At the r2SCAN level, MgAl2Te4 (I-4) shows a volumetric mass density of 4.24 g/cm3, a formation energy with respect to competing phases of -12 meV per atom and an atomization energy per atom of 3.28 eV atom⁻¹.